Computed values

Crystal & Case & Functional & Remark & Energy change on ligand uptake [eV] \\
\hline
α-AlF3(01-12) with one extra AlF3 formula unit & reaction Al(CH3)* + F* + CH4(g) → Al(CH3)2* + HF(g) at the added Al atom (originally bonded to 5 F), 1.92 nm² surface cell & RPBE//r2SCAN+rVV10 & not checked against measurements & 2.00 \\
clean (-111) facet of m-HfO2 & reaction Hf(acac)2* + Hacac(g) → Hf(acac)3* + H* (on O) at a top Hf atom (originally bonded to 6 O), 1.31 nm² surface cell & RPBE//r2SCAN+rVV10 & not checked against measurements; a state may be metastable; crowded by its periodic images; the last uptake includes an O atom's return to its site & 0.87 \\
β-ZrF4(100) surface & reaction Zr(CH3)2* + F* + Al(CH3)3(g) → Zr(CH3)3* + AlF(CH3)2(g) at a top Zr atom (originally bonded to 6 F), 1.54 nm² surface cell & r2SCAN+rVV10 & not checked against measurements & 0.96 \\
Cl-terminated m-HfO2(-111) (9.2 Cl nm⁻²) & reaction Hf(Me2amd)* + Cl* + H(Me2amd)(g) → Hf(Me2amd)2* + HCl(g) (Me2amd = N,N'-dimethylacetamidinate) at a top Hf atom (originally bonded to 4 O and 3 Cl), 1.31 nm² surface cell & r2SCAN+rVV10 & not checked against measurements; includes the strain of a crowded layer; may include a rearrangement of the surface & 0.29 \\